Computed values

PBEsol gives random substitution of aluminum by yttrium in Al₃Y (space group P6₃/mmc, hexagonal) (concentration 8% on the aluminum sublattice, 6.2 per 100 sites overall) a shortest distance from Y to the nearest Y of 2.88 Å, a shortest distance from Y to the nearest Al of 2.87 Å and a shortest distance from Al to the nearest Al of 2.67 Å.